DFT results

compound & system & functional & remark & result \\
\hline
IrF$_6$* + SiCl$_3$* → IrF$_5$* + SiCl$_3$F* on the Si-terminated IrSi(011) surface (b < a < c) & - & rev-vdW-DF2 & this method puts whole depositions too far uphill & reaction energy with each species adsorbed separately -1.17 eV \\
surface reaction SiH$_2$F(a) → SiHF(a) + H(a) on the Si termination of hexagonal MoSi$_2$(10-11) & - & rev-vdW-DF2 & not checked against measurements; the surface itself rearranges; a pose with a barely broken bond is lower & reaction energy with each species adsorbed separately -0.54 eV \\
Ti(NH$_3$)Br*-to-Ti(HBr)(NH$_2$)* step over the N/Ti-terminated TiN(100) facet & - & rev-vdW-DF2 & this method puts whole depositions too far uphill & reaction energy with each species adsorbed separately 1.47 eV \\
CCHCHCHCHC_ad → 2 CHCHC_ad on Ru(10-15) & - & rev-vdW-DF2 & not checked against measurements & reaction energy with each species adsorbed separately -0.13 eV \\
a-HfO$_2$ with a surface OH coverage of 6.7 per nm² & reaction Si(nPr)(OMe)3 → Si(nPr)(OMe)2* + OMe* (with further changes of bonds; Si(nPr)(OMe)3 = trimethoxy(propyl)silane), in-plane cell area 1.19 nm² & ωB97M-V//r2SCAN+rVV10 & not checked against measurements; one patch of a glass that a learned potential made; other bonds change too & energy change of reaction from isolated reactants to adsorbed products -1.96 eV \\
reaction Ta(N(CH3)2)2* + H* → Ta(N(CH3)2)* + HN(CH3)2* on Si-terminated TaSi2(10-12) & - & r2SCAN+rVV10//rev-vdW-DF2 & this method puts whole depositions too far uphill & reaction energy with each species adsorbed separately 0.41 eV \\
native copper oxide modeled as Cu$_2$O(100) with 5.6 bridging OH nm⁻² & reaction Ru(tmm)(CO)3 → C7H5O3Ru* + H* (by C-H scission; Ru(tmm)(CO)3 = tricarbonyl(trimethylenemethane)ruthenium), in-plane cell area 1.43 nm² & r2SCAN+rVV10 & not checked against measurements & reaction energy to the adsorbed products relative to the separated reactants (annealed surface) -0.29 eV \\
dissociation step *Sc(CH$_3$)Cl$_2$ → *ScCl$_2$ + *CH$_3$ on the (111) facet of Al$_3$Sc terminated by both Al and Sc & - & r2SCAN+rVV10//rev-vdW-DF2 & this method puts whole depositions too far uphill & reaction energy with each species adsorbed separately 0.05 eV \\
reaction HMe-amd* → Me-amd* + H* on Ni/Si-terminated NiSi(111) & HMe-amd: N,N'-dimethylacetamidine, Me-amd: N,N'-dimethylacetamidinate & rev-vdW-DF2 & not checked against measurements & reaction energy with each species adsorbed separately -0.32 eV \\
the reaction CH3NH* → CH3N* + H* on Si-terminated CoSi2(111) & - & optB88-vdW//rev-vdW-DF2 & not checked against measurements & reaction energy with each species adsorbed separately 0.75 eV \\
bare W(110) & reaction HfCl4 → HfCl3* + Cl* at a full inhibitor layer of ethanol (bound by EtOH → C2H5O* + ½ H2; 6.7 per nm²), 1.48 nm² cell & r2SCAN+rVV10 & not checked against measurements; a product has no bond to the surface, and might desorb; includes a rearrangement of the surface; the inhibitors move aside, over an unknown barrier & energy change of reaction from isolated reactants to adsorbed products -1.21 eV \\
bare Cu(111) & reaction Ru(EtCp)2 → C14H17Ru* + H* (by C-H scission; Ru(EtCp)2 = bis(ethylcyclopentadienyl)ruthenium) at a full inhibitor layer of pyridine (bound by pyridine → C5H4N* + ½ H2; 4.7 per nm²), less one molecule per cell,, 1.48 nm² cell & optB88-vdW//r2SCAN+rVV10 & not checked against measurements & energy change of reaction from isolated reactants to adsorbed products 0.64 eV \\
surface decomposition of SiClF* to SiCl* + F* on the Si termination of Mo$_3$Si(110) & - & r2SCAN+rVV10//rev-vdW-DF2 & not checked against measurements & reaction energy with each species adsorbed separately 0.14 eV \\
the reaction CH2* → CH* + H* on Ru/Si-terminated CsCl-type RuSi(110) & - & r2SCAN+rVV10//rev-vdW-DF2 & not checked against measurements & reaction energy with each species adsorbed separately 0.11 eV \\
the reaction CHCHCC* → CCHCC* + H* on Si-terminated PtSi(011) (axes b < a < c) & - & optB88-vdW//rev-vdW-DF2 & not checked against measurements & reaction energy with each species adsorbed separately 0.75 eV \\
*O$_3$ → *O$_2$ + *O on Ir(111) predosed with oxygen to 5.8 atoms nm⁻² & slab cell with a surface area of 1.03 nm² & rev-vdW-DF2 & not checked against measurements; an adsorbed state may be short-lived; it may split as it lands & reaction energy with each species adsorbed separately -1.77 eV \\
amorphous TiO2 with 4.1 OH per nm² & reaction O-H* + TiCl4 → O-TiCl3* + HCl, 1.46 nm² cell & optB88-vdW//r2SCAN+rVV10 & not checked against measurements; one patch of a glass that a learned potential made & energy change of reaction from isolated reactants to adsorbed products -1.25 eV; ΔE, separated reactants → separated products -0.76 eV; energy cost of desorbing the volatile by-product 0.49 eV \\
methylated a-SiO$_2$ (SiOCH model) with 2.8 Si-CH$_3$ and 1.4 OH per nm² & reaction Ru(tmm)(CO)3 → Ru(tmm)(CO)2* + CO (Ru(tmm)(CO)3 = tricarbonyl(trimethylenemethane)ruthenium) at a full inhibitor layer of butyltrihydroxysilane (bound by Si(nBu)(OH)3 → SiC4H11O3* + H*; 2.8 per nm²), less one molecule per cell,, in-plane cell area 1.45 nm² & r2SCAN+rVV10 & not checked against measurements; one patch of a glass that a learned potential made; the slab may have a lower form & energy change of reaction from isolated reactants to adsorbed products 1.08 eV; ΔE, separated reactants → separated products 1.31 eV \\
reaction Al(C2H5)2(dmap)* → Al(C2H5)(dmap)* + C2H5* on Al/Ni-terminated NiAl(110) & dmap: 1-dimethylamino-2-propoxide & RPBE//rev-vdW-DF2 & this method puts whole depositions too far uphill & reaction energy with each species adsorbed separately -0.38 eV \\
bond scission of adsorbed CH$_2$NH that gives CH$_2$* and NH* on Si-terminated C54-type TiSi$_2$(111) & - & optB88-vdW//rev-vdW-DF2 & not checked against measurements & reaction energy with each species adsorbed separately -0.27 eV \\
hydroxylated monoclinic ZrO$_2$(-111) with 4.5 bridging OH nm⁻² & reaction [C6H6N]* + Ru(tmm)(CO)3 → [C6H6N]Ru(tmm)(CO)2* + CO (Ru(tmm)(CO)3 = tricarbonyl(trimethylenemethane)ruthenium) at a full inhibitor layer of aniline (bound by aniline + OH* → C6H6N* + H2O; 2.3 per nm²), less one molecule per cell,, in-plane cell area 1.33 nm² & optB88-vdW//r2SCAN+rVV10 & not checked against measurements & energy change of reaction from isolated reactants to adsorbed products 0.44 eV \\
clean Mo(110) surface & reaction MoCl5 → MoCl5* (between the inhibitors) at a full inhibitor layer of butanal (bound by butanal → C4H7O* + ½ H2; 5.9 per nm²), less one molecule per cell,, in-plane cell area 1.54 nm² & rev-vdW-DF2//r2SCAN+rVV10 & not checked against measurements; other bonds change too; the inhibitors move aside, over an unknown barrier & energy change of reaction from isolated reactants to adsorbed products -1.21 eV \\
AlN(0001) surface terminated by NH$_2$ on three quarters of the top Al and by NH$_3$ on the remaining quarter & reaction N-H* + MoO2Cl2 → N-MoO2Cl* + HCl, in-plane cell area 1.00 nm² & optB88-vdW//r2SCAN+rVV10 & not checked against measurements; other bonds change too; the adsorbed by-product has given its proton to another atom; the polar slab has an unscreened field & energy change of reaction from isolated reactants to adsorbed products -1.13 eV; energy cost of desorbing the volatile by-product 0.87 eV \\
CH$_2$CHC(O)CHCHCHCH* dissociation to CH$_2$CHC(O)CHCHCHC* + H* at the (111) surface of nickel & - & optB88-vdW//rev-vdW-DF2 & not checked against measurements; close to its periodic image, so may depend on the cell's size & reaction energy with each species adsorbed separately 0.01 eV \\